DFT results

| formula | symmetry | case | theory | remark | result | observed |
|---|---|---|---|---|---|---|
| CsBa2AsCl2 | P-6m2 | +2.25% uniaxial strain along [11-20] | PBE | - | lowest optical phonon at the zone centre (negative if imaginary) 21.99 cm⁻¹ | - |
| CSi$_3$O$_8$ | C2/m | - | MACE-MPA-0 (machine-learned potential) | - | lowest optical phonon at the zone centre (negative if imaginary) -473.4 cm⁻¹ | - |
| ferroelectric LN | R3c | starting from the monoclinic Cc structure | PBEsol | - | lowest optical phonon at the zone centre (negative if imaginary) 148.4 cm⁻¹; mean electronic relative permittivity 5.483; long-wavelength refractive index (mean over directions) 2.342; birefringence (extraordinary less ordinary index) -0.036 | electronic permittivity = 4.5 (single crystal, at 1060 nm, square of refractive index at 1.06 um), refractive index = 2.31 (average index), size of the birefringence = 0.09 (single crystal, at 589 nm) |
| SiGe | Ama2 | +2% uniaxial deformation along [010], cell otherwise fixed | MACE-MPA-0 (machine-learned potential) | - | lowest optical phonon at the zone centre (negative if imaginary) 83.93 cm⁻¹ | - |
| HgCdSe2 | P3m1 | - | Stillinger-Weber (force field) | - | lowest optical phonon at the zone centre (negative if imaginary) 58.80 cm⁻¹ | - |
| SrCuOTe | Cmcm | - | MACE-MPA-0 (machine-learned potential) | doubtful: it relaxed to a cell whose proportions differ from the given one's by over 8% | lowest optical phonon at the zone centre (negative if imaginary) -181.4 cm⁻¹ | - |
| InAg$_3$O$_2$ | Pmma | - | PBE | - | lowest optical phonon at the zone centre (negative if imaginary) -33.67 cm⁻¹ | - |
| MnCo7 | P4/mmm | - | PET-OMat-S (machine-learned potential) | - | lowest optical phonon at the zone centre (negative if imaginary) 140.8 cm⁻¹ | - |
| HfVO$_4$ | P-4m2 | - | PBE | - | lowest optical phonon at the zone centre (negative if imaginary) -157.4 cm⁻¹ | - |
| InAl$_2$As$_3$ | I-4m2 | - | PET-MAD-S 1.6+D3(BJ) (machine-learned potential) | - | lowest optical phonon at the zone centre (negative if imaginary) 66.95 cm⁻¹ | - |
| PbSnSSe | Pmm2 | applied [010]–[100] shear of +4.5% | PBE | - | lowest optical phonon at the zone centre (negative if imaginary) 14.95 cm⁻¹ | - |
| alumotantite (aluminium tantalate) | - | - | PBEsol | - | lowest optical phonon at the zone centre (negative if imaginary) 88.22 cm⁻¹; mean electronic relative permittivity 4.949; long-wavelength refractive index (mean over directions) 2.225 | - |
| YHF | F-43m | P = 8 GPa | LDA | doubtful | lowest optical phonon at the zone centre (negative if imaginary) 369.3 cm⁻¹ | - |
| BaSrIn$_4$Sb$_4$ | P-3m1 | - | PET-OMat-S (machine-learned potential) | - | lowest optical phonon at the zone centre (negative if imaginary) 24.62 cm⁻¹ | - |
| AuCuSnBi | P3m1 | (11-20) plane strained biaxially by -1% | PBE | - | lowest optical phonon at the zone centre (negative if imaginary) 66.81 cm⁻¹ | - |
| Ba2ZrSnO6 | P4/mmm | - | LDA | - | lowest optical phonon at the zone centre (negative if imaginary) 89.35 cm⁻¹ | - |